Simulation summary

1. hexagonal LiMgTl (P6_3/mmc, No. 194): DFT (r2SCAN) density of states at the Fermi level with spin-orbit coupling 0.31 per eV per atom
2. orthorhombic Rb2SrInSb2 (Ibam, No. 72): r2SCAN+rVV10 occupied Sb 5s band centre relative to EF -9.24 eV, 5p orbital population per Sb atom (occupied states) 4.3, occupied Sb 5p band centre relative to EF -2.20 eV